With TASK, we obtain for C on Hf's site near the interface of monoclinic HfO2(001) on amorphous SiO2 (interface 2, 0.4 Å deep in monoclinic HfO₂, 7 bonds to O) (remark: one site in one model; a metastable level in HSE06; includes a wider rearrangement of the stack; its depth differs with its charge; the same calculation in HSE06 missed its lab check) a height of the -1/-2 charge-state transition level above the valence band maximum of monoclinic HfO₂ of 2.43 eV.